Calculated properties

HSE06 gives orthorhombic SrBa3Se3Te (space group Pmmm, #47) (remark: doubtful: it includes the strain energy of another functional's geometry) a formation energy referenced to the Pmmm phases of Ba4Se3Te and Sr4Se3Te of 12.56 meV/atom.

WC predicts that orthorhombic Sr3BaSe3Te (space group Pmmm, #47) (remark: doubtful: it includes the strain energy of another functional's geometry) has a formation energy referenced to the Pmmm phases of Ba4Se3Te and Sr4Se3Te of 4.661 meV/atom.